HISS gives hafnium-site gold in monoclinic HfO2 (P21/c) (M_tot = 1 μ_B at q = 0, M_tot = 0 μ_B at q = -1) (remark: one charge is never the lowest (negative U); such values missed their lab check) a Franck–Condon energy EFC in final charge state 0, from the ground-state geometry of initial charge state -1 of 1.43 eV, a Huang–Rhys factor in charge state 0, starting from the geometry of charge state -1 of 45, an effective phonon energy at charge 0, 0/-1 configuration coordinate of 28 meV, a Franck–Condon energy EFC in final charge state -1, from the ground-state geometry of initial charge state 0 of 1.54 eV, a Huang–Rhys factor in charge state -1, starting from the geometry of charge state 0 of 45 and an effective phonon energy at charge -1, 0/-1 configuration coordinate of 30 meV. DD-r2SCAN gives Mg on Si's site next to Sn on Si's site in alpha-quartz SiO2 (P3221) (net spin 2 μB at charge +2 and 1 μB at charge +1, in a metastable form at charge +1) (remark: it has rearranged away from the named sites; the same atoms are lower as another defect; such values missed their lab check) a Franck–Condon energy EFC in final charge state +2, from the ground-state geometry of initial charge state +1 of 1.65 eV, a Huang–Rhys factor in charge state +2, starting from the geometry of charge state +1 of 40, an effective phonon energy at charge +2, +2/+1 configuration coordinate of 35 meV, a Franck–Condon energy EFC in final charge state +1, from the ground-state geometry of initial charge state +2 of 1.77 eV, a Huang–Rhys factor in charge state +1, starting from the geometry of charge state +2 of 36 and an effective phonon energy at charge +1, +2/+1 configuration coordinate of 43 meV. HSE06 predicts that a copper substitutional in diamond cubic Si (Fd-3m) (M_tot = 1 μ_B at q = 0, M_tot = 0 μ_B at q = -1) (remark: the spin is unsure; a lower electronic state was found; such values missed their lab check) has a Franck–Condon energy EFC in final charge state 0, from the ground-state geometry of initial charge state -1 of 0.13 eV, a Huang–Rhys factor in charge state 0, starting from the geometry of charge state -1 of 9.6, an effective phonon energy at charge 0, 0/-1 configuration coordinate of 14 meV, a Franck–Condon energy EFC in final charge state -1, from the ground-state geometry of initial charge state 0 of 0.24 eV, a Huang–Rhys factor in charge state -1, starting from the geometry of charge state 0 of 14 and an effective phonon energy at charge -1, 0/-1 configuration coordinate of 18 meV. DD-r2SCAN predicts that antisite nitrogen on the silicon sublattice in beta-Si3N4 (M_tot = 1 μ_B at q = -2, M_tot = 0 μ_B at q = -3) (remark: such values missed their lab check) has a Franck–Condon energy EFC in final charge state -2, from the ground-state geometry of initial charge state -3 of 2.17 eV, a Huang–Rhys factor in charge state -2, starting from the geometry of charge state -3 of 38, an effective phonon energy at charge -2, -2/-3 configuration coordinate of 54 meV, a Franck–Condon energy EFC in final charge state -3, from the ground-state geometry of initial charge state -2 of 1.78 eV, a Huang–Rhys factor in charge state -3, starting from the geometry of charge state -2 of 25 and an effective phonon energy at charge -3, -2/-3 configuration coordinate of 68 meV.